Computed values

harmonic transition-state theory on r2SCAN+rVV10//rev-vdW-DF2 run on reaction Al(iPr-amd)(CH3)2* → Al(iPr-amd)(CH3)* + CH3* on Al-terminated Ni2Al3(10-11), iPr-amd: N,N'-diisopropylacetamidinate (remark: the same calculation in rev-vdW-DF2 missed its lab check on barriers; the barrier may be too low, as DFT didn't follow the whole path; the barrier may be far too high, as the path may not begin at the reactant's lowest pose) finished: log10 of the forward rate coefficient in s⁻¹ at 200 °C = 6.2, log10 of the forward rate coefficient in s⁻¹ at 300 °C = 7.6, log10 of the forward rate coefficient in s⁻¹ at 400 °C = 8.5, base-10 logarithm of the per-site reverse rate constant in s⁻¹ at 300 °C and unit coverages = -1.0, log10 γ at 300 °C, γ = reaction probability per gas-surface collision = 0.0
transition-state theory on RPBE with PBEsol's prefactor run on a single Fe adatom at a close-packed step of Ta(110) (remark: the same calculation in r2SCAN+rVV10 missed its lab check on barriers) finished: hopping rate per path along the step edge, at its foot, at 25 °C = 91000 s⁻¹, hopping rate per path along the step edge, at its foot, at 100 °C = 2.8e+06 s⁻¹, hopping rate per path along the step edge, at its foot, at 250 °C = 1.4e+08 s⁻¹, hopping rate per path along the step edge, at its foot, at 400 °C = 1.2e+09 s⁻¹
r2SCAN-D4/SMD//B3LYP-D4 run on aqueous cleavage of the Si-C bond of SiF3-CH=CH2 (a cluster model of a low-k film, as made or after a plasma) by acid hydrolysis with H3O⁺, 3 further explicit waters, etchant at 1 mol/L, associative path (remark: this method missed its lab check; probably too high, as the hydronium must stay beside the bond) finished: ΔGRC relative to isolated reactants (T = 25 °C) = 35.1 kJ/mol, free energy ΔG of the reaction intermediate referenced to infinitely separated reactants (adduct, 25 °C) = 54.5 kJ/mol, Gibbs energy of the second transition state relative to the separated reactants (Si-O forms, Si-C breaks and 2 H transfers, 25 °C) = 124.0 kJ/mol, ΔGPC relative to isolated reactants (T = 25 °C) = -42.3 kJ/mol
DD-r2SCAN run on monoclinic gallia, Sn incorporated on the Ga sublattice next to Mg incorporated on the Ga sublattice, in its lowest form at each charge (remark: the supercell may bias an open shell's anisotropy; not checked against measurements) finished: lowest principal value of the elastic dipole tensor for q = +1, EF = E_VBM (positive = expansive) = 9.9 eV, intermediate principal value of the elastic dipole tensor (positive = expansive) for charge state +1, Fermi level at the VBM = 12.6 eV, highest elastic dipole principal value for the defect with charge +1, Fermi level at the top of the valence band (expansion positive) = 14.8 eV